| Compound | Case | Method | Remark | Result |
|---|---|---|---|---|
| H-covered Al0.25Ga0.75N(0001)-2×2 with N adatoms | reaction Mg(C5H5)2(g) + H* → MgC5H5* + C5H6(g) (exchange with a surface group; the molecule's C atom bonds to the surface group's H atom, and the rest of the molecule stays on the surface) at a surface N adatom, 1.04 nm² cell | RPBE//r2SCAN+rVV10 | not checked against measurements; a higher saddle may lie on the way; one random arrangement of the alloy; the saddle covers only a later part of the step | barrier height with respect to the start of the path 1.17 eV; E_TS relative to separated reactants 2.05 eV; E_b,rev referenced to the adsorbed products 0.85 eV; overall reaction barrier, maximum energy rise from any state to a subsequent state, including product desorption 2.05 eV |
| bare Si₀.₅Ge₀.₅(001)-2×1 surface, epitaxially strained to silicon (−2.0%) | reaction SiH2Cl2(g) → SiHCl2* + H* (dissociative adsorption; SiHCl2 goes to the Si atom and H to the Ge atom) at the two atoms of one dimer (bare Si and bare Ge), A = 2.36 nm² per surface cell | HSE06-D3(BJ)//r2SCAN+rVV10 | r2SCAN+rVV10 missed its lab check on barriers; one random arrangement of the alloy | activation energy from the adsorbed state 0.50 eV; E_TS relative to separated reactants -0.12 eV; barrier for the reverse reaction 2.04 eV; energetic span δE, max(E_j − E_i) with state j after state i 0.50 eV |
| (101)-oriented α-cristobalite SiO₂ with 4.9 single surface silanol groups per square nanometer | etch step (*O)2SiF2 + CHF3(g) → (*O)SiF3 + *OCHF2 (CHF3 breaking the Si-O back bond; once the site has reacted with 1 HF), simulation cell of 1.63 nm² | rev-vdW-DF2//r2SCAN+rVV10 | r2SCAN+rVV10 missed its lab check on barriers | activation energy from the adsorbed state 2.25 eV; TS energy relative to isolated reactants 2.01 eV; reverse activation barrier 1.97 eV; overall barrier height (largest energy of any state relative to any preceding state) 2.25 eV |
| Si(111) with one F on each top Si atom | etch step (*Si)3SiF + H(g) → (*Si)2SiHF + *Si• (H• breaking the Si-Si back bond), surface area of 1.15 nm² per cell | HSE06-D3(BJ)//r2SCAN+rVV10 | this method missed its lab check on barriers; semilocal DFT tends to lower or remove radicals' barriers; the saddle may be that of another motion | activation energy from the adsorbed state 0.04 eV; transition state energy with respect to the separated reactants 0.02 eV; highest overall barrier between any state and a later state on the energy profile 0.04 eV |
| m-HfO₂(-111) surface with mixed hydroxylation, 2.3 bridging and 2.3 terminal OH per nm² | reaction O-H* + AlEt3 → O-AlEt2* + C2H6 (first ligand exchange), A = 1.31 nm² per surface cell | ωB97M-V//r2SCAN+rVV10 | r2SCAN+rVV10 missed its lab check on barriers; other bonds change too | activation energy from the adsorbed state 0.61 eV; E_TS relative to separated reactants -1.56 eV; E_b,rev referenced to the adsorbed products 1.11 eV |
| H-covered Ge(110) surface, apart from the reacting sites | reaction GeCl4(g) → GeCl3* + Cl* (dissociative adsorption) at two bonded surface atoms (bare Ge and bare Ge), A = 1.36 nm² per surface cell | HSE06-D3(BJ)//r2SCAN+rVV10 with a ωB97M-V cluster correction | r2SCAN+rVV10 missed its lab check on barriers | activation energy from the adsorbed state 0.35 eV; E_TS relative to separated reactants -0.17 eV; barrier for the reverse reaction 2.23 eV; energetic span δE, max(E_j − E_i) with state j after state i 0.35 eV |
| hydroxylated ZrO₂(-111) in the monoclinic phase, with 4.5 bridging OH/nm² | reaction aniline → NHPh* + H* (by N-H scission), A = 1.33 nm² per cell | HSE06-D3(BJ)//r2SCAN+rVV10 | r2SCAN+rVV10 missed its lab check on barriers; includes a rearrangement of the surface | activation barrier from the adsorbed state 0.92 eV |
| clean (101) facet of anatase TiO₂ | reaction MoO2Cl2 → MoO2Cl* + Cl* (dissociative adsorption), A = 1.16 nm² per surface cell | HSE06-D3(BJ)//r2SCAN+rVV10 | r2SCAN+rVV10 missed its lab check on barriers; a lower path may exist | activation energy from the adsorbed state 0.32 eV; E_TS relative to separated reactants -1.40 eV; barrier for the reverse reaction 0.56 eV; energetic span δE, max(E_j − E_i) with state j after state i 0.32 eV |
| Ru (0001), bare | reaction SiMe3Cl → SiMe3* + Cl* (SiMe3Cl = chlorotrimethylsilane), A = 1.01 nm² per cell | rev-vdW-DF2//r2SCAN+rVV10 | r2SCAN+rVV10 missed its lab check on barriers | activation barrier from the adsorbed state 0.56 eV; E_TS relative to the separated reactants -0.12 eV |
| OH-terminated a-MoO₃ (4.1 OH/nm²) as a model for molybdenum native oxide | reaction O-H* + MoOCl4 → O-MoCl4(OH)*, A = 1.46 nm² per cell | r2SCAN+rVV10 | this method missed its lab check on barriers; from a constrained structure, not a true saddle; one patch of a glass that a learned potential made | activation barrier from the adsorbed state 1.23 eV; E_TS relative to the separated reactants 0.28 eV |
| (0001) LaF₃ surface | ligand transfer F* + SiCl4 → Cl* + SiFCl3, which hands Cl to a top La atom (originally bonded to 9 F; already with 1 Cl in place of as many F), surface area of 1.33 nm² per cell | ωB97M-V//r2SCAN+rVV10 | r2SCAN+rVV10 missed its lab check on barriers; other bonds change too; the barrier may be largely the molecule's release from another site | activation energy from the adsorbed state 0.39 eV; transition state energy with respect to the separated reactants -0.29 eV; reverse barrier height referenced to the adsorbed products 1.03 eV; overall activation energy with desorption included, taken as the largest climb from any state to a later one 0.68 eV |
| hydroxylated wurtzite ZnO(0001), with 5.6 bridging OH per nm² | reaction O-H* + ZnMe2 → O-ZnMe* + CH4 (first ligand exchange), 1.08 nm² cell | ωB97M-V//r2SCAN+rVV10 | r2SCAN+rVV10 missed its lab check on barriers; a higher saddle may lie on the way; the polar slab has an unscreened field; the saddle covers only a later part of the step | barrier height with respect to the start of the path 0.65 eV; E_TS relative to separated reactants -0.43 eV; E_b,rev referenced to the adsorbed products 1.02 eV |
| adsorbate-free Si(001)-2×1 with one Sn atom on the nearest crystallographically similar top site not bonded to the site | reaction PH3(g) → PH2* + H* (dissociative adsorption) at the two atoms of one dimer (bare Si and bare Si), A = 2.36 nm² per surface cell | r2SCAN+rVV10 | this method missed its lab check on barriers; the adsorbed state is at another site | activation energy from the adsorbed state 0.89 eV |
| GaN(0001), with three Cl for every four top Ga atoms | etch step *GaCl2 + *N + HF(g) + HF(g) → *GaCl2-F + *N-H + HF(g) (HF splitting its H-F bond over GaCl2 and N, with a second HF as the proton's relay), surface area of 1.05 nm² per cell | RPBE//r2SCAN+rVV10 | not checked against measurements; a higher saddle may lie on the way; other bonds change too; the polar slab has an unscreened field; the saddle covers only a later part of the step | activation energy from the adsorbed state 1.96 eV; transition state energy with respect to the separated reactants 2.25 eV; overall activation energy with desorption included, taken as the largest climb from any state to a later one 2.25 eV |
| Pt (111), bare | reaction Hf(NMe2)4 → C8H23HfN4* + H* (by C-H scission; Hf(NMe2)4 = tetrakis(dimethylamido)hafnium), A = 1.07 nm² per cell | optB88-vdW//r2SCAN+rVV10 | r2SCAN+rVV10 missed its lab check on barriers; its electronic state is in doubt | activation barrier from the adsorbed state 0.75 eV; E_TS relative to the separated reactants -2.91 eV |
| amorphous Si3N4 with 4.3 NH2 and 4.3 NH per nm² | reaction [C5H7O2]* + Hf(OiPr)4 → OiPr* + [C5H7O2]Hf(OiPr)3 (Hf(OiPr)4 = tetraisopropoxohafnium) at a full inhibitor layer of acetylacetone (enol) (bound by Hacac + NH2* → C5H7O2* + NH3; 3.4 per nm²), 1.16 nm² cell | HSE06-D3(BJ)//r2SCAN+rVV10 | not checked against measurements; crowded by its periodic images; from a constrained structure, not a true saddle; its edge-sharing tetrahedra may be unusually reactive; one patch of a glass that a learned potential made; the slab has a lower form | activation barrier from the adsorbed state 5.98 eV |
| clean, unfunctionalized surface of amorphous Al₂O₃ | reaction HfCl4 → HfCl3* + Cl*, A = 1.11 nm² per cell | HSE06-D3(BJ)//r2SCAN+rVV10 | r2SCAN+rVV10 missed its lab check on barriers; one patch of a glass that a learned potential made | activation barrier from the adsorbed state 0.46 eV; E_TS relative to the separated reactants -2.79 eV |
| Mo (110), bare | reaction Ta(NMe2)5 → Ta(NMe2)4* + NMe2* (Ta(NMe2)5 = pentakis(dimethylamido)tantalum), A = 1.12 nm² per cell | RPBE//r2SCAN+rVV10 | r2SCAN+rVV10 missed its lab check on barriers; the adsorbed molecule has a nearly broken bond; the saddle covers only part of the step | activation barrier from the adsorbed state -0.12 eV |
| fluorinated bixbyite Y2O3(111), with 3.1 F per nm² | ligand transfer F* + SiCl2(CH3)2 → Cl* + SiFCl(CH3)2, which hands Cl to a top Y atom (originally bonded to 3 O and 3 F), 1.94 nm² cell | ωB97M-V//r2SCAN+rVV10 | r2SCAN+rVV10 missed its lab check on barriers | activation energy from the adsorbed state 1.12 eV; transition state energy with respect to the separated reactants 0.32 eV; reverse barrier height referenced to the adsorbed products 1.72 eV; overall activation energy with desorption included, taken as the largest climb from any state to a later one 1.12 eV |
| clean GaAs(001)-c(4×4)β | reaction Zn(CH3)2(g) → ZnCH3* + CH3* (dissociative adsorption) at the two atoms of one dimer (bare As and bare As), the dimer is the middle one of its block, 1.28 nm² cell | r2SCAN+rVV10 | this method missed its lab check on barriers; other bonds change too | activation energy from the adsorbed state 1.22 eV; E_TS relative to separated reactants 0.72 eV; barrier for the reverse reaction 1.86 eV; energetic span δE, max(E_j − E_i) with state j after state i 1.22 eV |
| amorphous InGaZnO₄ with 6.9 OH/nm² | reaction O-H* + O-SiH(NMe2)2* → (O)2SiH(NMe2)* + HNMe2 (later ligand exchange; following O-H* + SiH(NMe2)3 → O-SiH(NMe2)2* + HNMe2; the grafted Si is bonded to one O of the surface), A = 1.16 nm² per surface cell | rev-vdW-DF2//r2SCAN+rVV10 | r2SCAN+rVV10 missed its lab check on barriers; may be largely strain; one patch of a glass that a learned potential made | reaction barrier 1.20 eV; E_b,rev referenced to the adsorbed products 0.65 eV; overall reaction barrier, maximum energy rise from any state to a subsequent state, including product desorption 1.20 eV |
| bare Cu(111) | reaction SiMe2(nOct)(NMe2) → C12H28NSi* + H* (by C-H scission; SiMe2(nOct)(NMe2) = (dimethylamino)dimethyl(octyl)silane), 1.48 nm² cell | optB88-vdW//r2SCAN+rVV10 | r2SCAN+rVV10 missed its lab check on barriers; crowded by its periodic images | activation barrier from the adsorbed state 1.39 eV; E_TS relative to the separated reactants -0.28 eV |
| Co (0001), bare | reaction AlMe2(OiPr) → AlCH3* + CH3* + C3H7O* (in which further bonds part too; AlMe2(OiPr) = isopropoxodimethylaluminium), A = 0.84 nm² per cell | r2SCAN+rVV10 | this method missed its lab check on barriers; a higher saddle may lie on the way; a lower path may exist; other bonds change too | activation barrier from the adsorbed state 0.70 eV; E_TS relative to the separated reactants -1.19 eV; largest on-path barrier, referenced to a local minimum along the path 0.84 eV |
| model native oxide of Cu: Cu₂O(100), bridging OH coverage 5.6 per nm² | reaction RuCpEt(CO)2 → Ru(C5H5)Et(CO)* + CO (RuCpEt(CO)2 = dicarbonyl(cyclopentadienyl)(ethyl)ruthenium), A = 1.43 nm² per cell | optB88-vdW//r2SCAN+rVV10 | r2SCAN+rVV10 missed its lab check on barriers; a lower path may exist | activation barrier from the adsorbed state 1.73 eV; E_TS relative to the separated reactants 0.87 eV |
| W (110), bare | reaction C5H14NSi* + H2O → SiMe3(NMe2) + OH* at a full inhibitor layer of (dimethylamino)trimethylsilane (bound by SiMe3(NMe2) → SiC5H14N* + ½ H2; 2.0 per nm²), A = 1.48 nm² per cell | rev-vdW-DF2//r2SCAN+rVV10 | r2SCAN+rVV10 missed its lab check on layers' densities and losses | activation barrier from the adsorbed state 0.51 eV; E_TS relative to the separated reactants 0.30 eV; reaction energy to the adsorbed products, relative to the separated reactants -0.59 eV; overall reaction energy, separated reactants to separated products 0.32 eV; ΔE_rxn (separated reactants → separated products, surface annealed) 0.02 eV; by-product desorption energy 0.91 eV |
| clean Si0.25Ge0.75(001)-2×1 | reaction Si2H6(g) → Si2H5* + H* (dissociative adsorption) at the two atoms of one dimer (bare Si and bare Si), 2.51 nm² cell | rev-vdW-DF2//r2SCAN+rVV10 | r2SCAN+rVV10 missed its lab check on barriers; one random arrangement of the alloy | activation energy from the adsorbed state 0.20 eV; E_TS relative to separated reactants -0.24 eV; barrier for the reverse reaction 1.94 eV; energetic span δE, max(E_j − E_i) with state j after state i 0.20 eV |